Calculated properties

crystal & space group & case & method & result \\
\hline
BaLaZn4 & P6/mmm & - & rev-vdW-DF2 & D(E) averaged from about 0.2 eV below to about 0.2 eV above E$_{F}$ 0.922 states/eV per atom \\
TiMoS$_{3}$Se & P3m1, #156 & +2.25% [11-20] uniaxial strain, lateral dimensions fixed & rVV10 & D(E) averaged from about 0.2 eV below to about 0.2 eV above E$_{F}$ 0.452 states/eV per atom; E(ε) − E(0) 4.856 meV per atom; σ (uniaxial, tension positive) 3.389 GPa \\